Simulation summary

Formula, Symmetry, System, Functional, Remark, Result
V5MoFe4, P4/mmm, "(110) surface, 6.2 Å film", PBEsol, -, E_surf 2.73 J m⁻²
CaMgY₂Au₄, No. 166, "Zr dopant on a Ca site, substitution level 1/4", rev-vdW-DF2, doubtful: it includes the strain energy of another functional's geometry, substitutional energy 0.62 eV
Zn₂SSe, No. 25, "neutral Zn antisite on the S site (site 1 of 3), 24 atoms per supercell", HSE06, -, calculated widest gap in the density of states around EF 1.635 eV; calculated highest occupied to lowest unoccupied eigenvalue gap 0.000 eV
KHS, No. 63, -, r2SCAN, -, volume per atom 22.7 Å3/atom